## orthorhombic CaTi<sub>2</sub>IrO<sub>8</sub> (Cmmm), neutral iridium antisite on the titanium site (Ir<sub>Ti</sub>), 24-atom cell, from the pure elements
rev-vdW-DF2 results
remark: doubtful: it includes the strain energy of another functional's geometry
formation energy: 6.69 eV

## Ba2TiTaO6 (Fm-3m), neutral Ti vacancy, 40-atom cell
r2SCAN meta-GGA results
mean outward shift of the defect site's first shell of neighbours: 0.129 Å
largest shift of a host atom: 0.177 Å

## monoclinic Ta<sub>3</sub>Mo (P2<sub>1</sub>/m), (010) face, 9.2 Å film
r2SCAN meta-GGA results
surface energy: 2.68 J/m²

## Sr2CdPAs (Cmc21), (110) surface, 12.6 Å film
HISS+SOC results
remark: doubtful: it includes the strain energy of another functional's geometry
surface energy: 0.94 J/m²